Simulation summary

We ran r2SCAN+rVV10 on wurtzite Al₀.₆₇Sc₀.₃₃N with Be on 6.25% of the cation sites and compensating vacancies on 2.08% of the N sites (zero stress, one Al₂₉Sc₁₆Be₃N₄₇ SQS supercell, best unconstrained minimum-energy path found for switching 48 f.u.) (remark: not checked against measurements) and found that its ΔEsw (switching barrier) is 53.7 meV per formula unit. We ran transition-state theory on r2SCAN+rVV10 on one H₂O molecule on a freestanding h-BN monolayer with one hydrogen-passivated nanopore (a six-atom hexagon removed, 6 rim atoms, one H per rim atom) (remark: not checked against measurements; rough, by a factor of ten or more; no tunnelling) and found that its common logarithm of the passage rate in s⁻¹ through one opening from gas at 1 bar and 25 °C is -8.4, its log10 of the permeation rate prefactor (s⁻¹ per pore, from the gas phase at 1 bar, 25 °C) is 3.7, its common logarithm of the passage rate in s⁻¹ through one opening from gas at 1 bar and 400 °C is -0.8 and its log10 of the permeation rate prefactor (s⁻¹ per pore, from the gas phase at 1 bar, 400 °C) is 4.6.